According to r²SCAN, ScCo2GeC in Cmcm has a L* (CIELAB colour) of 75, an a* coordinate in CIELAB color space of 1, a CIE b* of 1 and a metric chroma C*_ab of 1.
According to r²SCAN, Hf4GeSe5 in C2/m has a L* (CIELAB colour) of 66, an a* coordinate in CIELAB color space of 3, a CIE b* of 0.00 and a metric chroma C*_ab of 3.
At the r²SCAN level, the Ca-Ag-Al compound CaAg3Al5 in Cmcm shows a L* (CIELAB colour) of 84, an a* coordinate in CIELAB color space of 1, a CIE b* of -1 and a metric chroma C*_ab of 1.
At the r²SCAN level, the Hf-Ta-Al compound Hf2Ta2Al3 in P6/mmm shows a L* (CIELAB colour) of 83, an a* coordinate in CIELAB color space of -2, a CIE b* of 2 and a metric chroma C*_ab of 3.
According to r²SCAN, the Sc-Ta-Al compound ScTa2Al4 in I4/mmm has a L* (CIELAB colour) of 77, an a* coordinate in CIELAB color space of -2, a CIE b* of 0.00 and a metric chroma C*_ab of 2.
According to r2SCAN+rVV10, Ca2CeN2 (calcium cerium nitride) in R-3m has a L* (CIELAB colour) of 54, an a* coordinate in CIELAB color space of -3, a CIE b* of -6 and a metric chroma C*_ab of 7.
At the r²SCAN level, the Mg-Ni-Rh-Zn compound Mg3NiRh2Zn3 in P-62m shows a L* (CIELAB colour) of 81, an a* coordinate in CIELAB color space of 3, a CIE b* of 2 and a metric chroma C*_ab of 4.
According to r²SCAN, Ni3Cu3Zn2B (nickel copper zinc boride) in P-62m has a L* (CIELAB colour) of 82, an a* coordinate in CIELAB color space of -5, a CIE b* of 5 and a metric chroma C*_ab of 7.